crystal, system, method, "distance from the Si atom to its nearest neighbour, P (charge +2) [Å]"
ZB indium monophosphide, silicon interstitial defect, r²SCAN+rVV10, 2.41